r²SCAN+D3(BJ) run on trigonal C2 Ge5 Si1 (P3m1, no. 156), (11-20) facet, 9.0 Å film (remark: doubtful: it includes the strain energy of another functional's geometry) finished: surface energy σ = 0.84 J/m^2
r²SCAN0 run on Sb2Se3 (Pnma), sheet, 1 layer finished: theoretical smallest valence-to-conduction band gap at the same k-point = 2.102 eV [expt.: bulk Sb2Se3 (orthorhombic, Pnma): smallest direct gap 1.17 eV (298 K)]